Computed values

crystal & symmetry & system & theory & average volume per atom [A^3/atom] \\
\hline
Cs1 O4 Rb2 Tc1 & I$\bar{4}$, tetragonal & - & PBEsol+U & 21.8 \\
Bi2 S1 Sb2 Te5 & R3m, rhombohedral & uniaxial strain ε = -1% along [11$\bar{2}$0] & rev-vdW-DF2 & 32.0 \\
Bi1 In1 Pb1 & Pnma, orthorhombic & - & DFT-PBEsol & 29.1 \\
C4 Mo1 Si2 Ta1 & P3m1, trigonal & - & DFT-PBEsol & 11.8 \\